DFT results

## AuNiSn4 [P4/mmm]
DFT (LDA) results
density of states within about 0.2 eV of the Fermi level: 0.394 states/eV per atom

## CsF2O2 [C2/m], fixed RbO2F2 cell
DFT-PBEsol results
density of states within about 0.2 eV of the Fermi level: 0.844 states/eV per atom

## GaMg7 [Fm-3m]
PBEsol+D3 results
density of states within about 0.2 eV of the Fermi level: 0.421 states/eV per atom

## SrCaLa2Au [P4/mmm], on the lattice of SrCaLa2Rh
r2SCAN+SOC results
density of states within about 0.2 eV of the Fermi level: 1.267 states/eV per atom

## Cu4PdTa [F-43m]
r2SCAN+SOC results
density of states within about 0.2 eV of the Fermi level: 0.559 states/eV per atom

## AlCMo2 MAX phase
DFT-PBEsol results
density of states within about 0.2 eV of the Fermi level: 0.485 states/eV per atom

## CCuLa2Rh [P4/mmm]
DFT-PBEsol results
density of states within about 0.2 eV of the Fermi level: 0.475 states/eV per atom
shear modulus (Hill average): 39.87 GPa
Young's modulus (Hill average): 105.3 GPa
elastic constant C11: 171.5 GPa
elastic constant C12: 41.07 GPa
elastic constant C13: 40.59 GPa

## ordered Hf0.5Ti0.5Ge2 [Amm2], ε_biax = +1.2% in the (001) plane
DFT-PBEsol results
density of states within about 0.2 eV of the Fermi level: 0.336 states/eV per atom
energy relative to the unstrained cell: 3.623 meV/atom
mean in-plane stress, positive in tension: 2.851 GPa